Calculated properties

DFT-r2SCAN gives an ultrathin sheet of Mn3PtS8 in #166 (layer number N = 1) a total magnetic moment per atom of 0.75 Bohr magnetons per atom. DFT-PBEsol gives LiBa5Nb4O15 in R-3m an average DOS within approximately ±0.4 eV of the Fermi level of 0.144 states/eV per atom. DFT-PBEsol gives Ba2AgHg3Ga6 in #187 (remark: doubtful) an energy of mixing ΔE_mix (reference states: BaAg2Ga3 and BaHg2Ga3, both in space group P6/mmm) of -3.782 meV/atom. DFT-r2SCAN gives C replacing N (C(N)) in ε-Co3N (1-in-6 replacement) an average DOS within approximately ±0.4 eV of the Fermi level of 1.035 states/eV per atom, a spin polarisation near the Fermi level of -68.86 %, a total spin moment per cell of 22.79 μ_B and a maximum atom-resolved spin moment of 1.354 μ_B. DFT-HSE06 predicts that a (0001) film of Mg4IrCu2 (about 14 Å thick (on the ordered crystal's own axes), with Cd for the outermost Mg) has a computed band gap of 0.00 eV. DFT-PBEsol gives SrTa3O6 in R3m an average DOS within approximately ±0.4 eV of the Fermi level of 0.412 states/eV per atom. DFT-r2SCAN predicts that Ti2CoAu in P21/m has a mean atomic volume of 15.2 Å3/atom. DFT-HSE06 gives Cd replacing Ag (Cd(Ag)) in Pd5Au2Ag in #55 (1-in-4 replacement) an average DOS within approximately ±0.4 eV of the Fermi level of 0.551 states/eV per atom. optB88-vdW gives the (110) La3Ru2Cu4 surface in #12 (t_film = 7.8 Å) a work function of 3.46 eV. DFT-PBEsol gives Ti2NbSi2 in #127 an average DOS within approximately ±0.4 eV of the Fermi level of 0.499 states/eV per atom. SevenNet-0 (machine-learned potential) gives Zn replacing Si (Zn(Si)) in HP3-SiS2 (1-in-8 replacement) (remark: doubtful: it relaxed to a cell whose proportions differ from the given one's by over 8%) a substitution energy E_sub of 1.50 eV. DFT-PBEsol predicts that the (001) RbCdGeAs2 surface in #2 (t_film = 12.2 Å) has an E_surf of 0.56 J m-2.